Calculated properties

Within DFT (r2SCAN), the (211) facet of In3GeO6 (Ia-3) (remark: perhaps lowered by a distortion) is found to have a surface energy σ of 0.54 J/m^2.
Within r2SCAN+rVV10, the (110) facet of GaNaK2H2F4 (I4/mmm) is found to have a surface energy σ of 0.40 J/m^2.
Within DFT (r2SCAN), the (11-2) surface of Rb2TiIr2WO12 (Cm) is found to have a surface energy σ of 0.58 J/m^2.
The (10-10) facet of SnGaHf4C2 (P-6m2) was studied in DFT-PBEsol, where its surface energy σ equals 1.99 J/m^2.
Within r2SCAN+rVV10, the (0001) facet of ilmenite-type SnZnO3 is found to have a surface energy σ of 0.77 J/m^2.
The (001) facet of Ta3Y7O18 (P-1) was studied in DFT (r2SCAN), where its surface energy σ equals 2.63 J/m^2.
The (101) facet of BiInCsSb3 (Pnma) was studied in r2SCAN+rVV10 (remark: perhaps lowered by a distortion), where its surface energy σ equals 0.51 J/m^2.
The (111) facet of VF2 (Pbcn) was studied in DFT (r2SCAN), where its surface energy σ equals 0.88 J/m^2.